DFT results

## BIn2N3 (Cmc2_1)
DFT-PBEsol results
ΔHf: -0.3 eV atom⁻¹

## TaGe2 (P6222), (0001) surface, 11.2 Å film
rev-vdW-DF2 results
workfunction: 4.5 eV

## ordered WS1.5Se0.5 (Pm)
r²SCAN+D3(BJ) results
hole effective mass (harmonic mean over directions): 0.693 m_0

## ZnTiAs2S8 (C2), sheet, 2 layers
DFT-HSE06 results
CBM depth below vacuum: 5.2 eV

## B27 SiTi, Ta_Ti, 6.25% Ta
r²SCAN+SOC results
remark: doubtful: the average over energy may be far from the value at the Fermi level itself, and can even change the other way
DOS within ~0.4 eV of EF: 0.376 states/eV per atom

## ordered Cs0.5K0.5Br (R-3m), (11-20) surface, 7.5 Å film
PET-OMat-S (machine-learned potential) results
surface energy γ: 0.2 J m-2

## AlN2Ti (P3m1), (11-20) surface, 4.7 Å film
DFT-PBEsol results
DOS within ~0.2 eV of EF: 0.442 states/eV per atom

## Be5O4S (R3m), V_O× (site 3 of 4), 40-atom cell
DFT-PBEsol results
average outward displacement of the defect's nearest neighbors: 0.007 Å
largest displacement magnitude among host-lattice atoms: 0.060 Å

## rhombohedral LaAlO3 (R-3c)
DFT-PBEsol results
ΔHf: -3.4 eV atom⁻¹
observed: formation enthalpy -1801.6 kJ/mol (perovskite, 298 K)

## Cd2Zr (I4/mmm), (110) surface, 6.6 Å film
DFT-PBEsol results
DOS within ~0.2 eV of EF: 0.963 states/eV per atom

## TaSiC2 (P-4m2), P substituting for C, 1 in 16
DFT-PBE results
a: 3.254 Å
unit-cell edge length c: 4.853 Å
⟨d⟩ from the doped site to its 4 NNs: 2.411 Å
ΔV/V (per-atom volumes): 2.671 %

## MoSi4Ti (F222), (110) surface, 6.0 Å film
DFT (LDA) results
DOS within ~0.2 eV of EF: 0.622 states/eV per atom